First-principles data

| formula | space group | case | theory | remark | result |
|---|---|---|---|---|---|
| Pt5PdCu4 | P4/mmm | - | optB88-vdW | doubtful | density of states N(E) averaged over approximately E_F ± 0.2 eV 1.059 states/eV per atom |
| tetragonal Ag5Al2 (110) surface | I4/mmm | 8.7 Å film | PBEsol | doubtful | E_vac − E_F 4.41 eV |